At the r2SCAN level, Ge replacing Al (Ge_Al) in cubic AlAs (remark: this charge state isn't settled) shows a Ge–As nearest-neighbour bond length for charge 0 of 2.52 angstrom and an off-center distance of the Ge dopant, charge state 0 of 0.07 angstrom.